Simulation summary

CePa₈ [I4/mmm] was studied in r2SCAN, where its interband part of Im ε(ω) at a photon energy of 0.5 eV equals 84, its interband part of Im ε(ω) at a photon energy of 0.75 eV equals 61, its interband part of Im ε(ω) at a photon energy of 1 eV equals 55, its interband part of Im ε(ω) at a photon energy of 1.25 eV equals 56, its interband part of Im ε(ω) at a photon energy of 1.5 eV equals 50 and its interband part of Im ε(ω) at a photon energy of 2 eV equals 39.